Compound, Space group, Case, Theory, Result
BaSrCa2O2Se2, P3m1, -, r2SCAN, frequency of the lowest Γ-point optical mode (negative values denote imaginary frequencies) 52.49 cm-1
CsAgSnCl6, "P312, #149", -, r2SCAN, "frequency of the lowest Γ-point optical mode (negative values denote imaginary frequencies) 20.10 cm-1; relative permittivity ε_r (electronic contribution, averaged over directions) 2.610; zero-frequency electronic refractive index (directional average) 1.616"
Zn6S5Te, "Cm, #8", -1% uniaxial strain along [010], Stillinger-Weber (force field), frequency of the lowest Γ-point optical mode (negative values denote imaginary frequencies) 71.56 cm-1
NiAg8, "I4/mmm, #139", -, PBEsol, frequency of the lowest Γ-point optical mode (negative values denote imaginary frequencies) 89.51 cm-1
Pb2TaO4, I4/mmm, at 2 GPa, HSE06, frequency of the lowest Γ-point optical mode (negative values denote imaginary frequencies) -56.92 cm-1
Ga3Al2Bi3Sb2, C2, -, BEEF-vdW, frequency of the lowest Γ-point optical mode (negative values denote imaginary frequencies) 48.41 cm-1
Cu2IrHg, "P4/mmm, #123", -, PET-OMAD-S (machine-learned potential), frequency of the lowest Γ-point optical mode (negative values denote imaginary frequencies) 94.23 cm-1
wurtzite BeTe, P63mc, -, PBEsol, "frequency of the lowest Γ-point optical mode (negative values denote imaginary frequencies) 65.54 cm-1; κ_l,avg (300 K) 68.10 W/m-K; κ_L perpendicular to c at 300 K 69.21 W/m-K; lattice thermal conductivity in the c direction at 300 K 65.87 W/m-K; direction-averaged lattice contribution to the thermal conductivity at 300 K with every element isotopically pure 133.4 W/m-K"
ordered SnSe0.75Te0.25, "R-3m, #166", +0.75% biaxial strain in the (0001) plane, PBEsol, frequency of the lowest Γ-point optical mode (negative values denote imaginary frequencies) 20.74 cm-1
WCrN, P4/nmm, -, MACE-MPA-0 (machine-learned potential), frequency of the lowest Γ-point optical mode (negative values denote imaginary frequencies) 54.74 cm-1
Ti2Se3, R-3c, "+1% biaxial strain in the (0001) plane, other dimensions held", r2SCAN, frequency of the lowest Γ-point optical mode (negative values denote imaginary frequencies) 86.00 cm-1
Li3NbS3Te, "R3m, #160", -1% biaxial strain in the (0001) plane, PBEsol, "frequency of the lowest Γ-point optical mode (negative values denote imaginary frequencies) 55.45 cm-1; relative permittivity ε_r (electronic contribution, averaged over directions) 3.649; zero-frequency electronic refractive index (directional average) 1.910; birefringence (n_e − n_o) 0.109"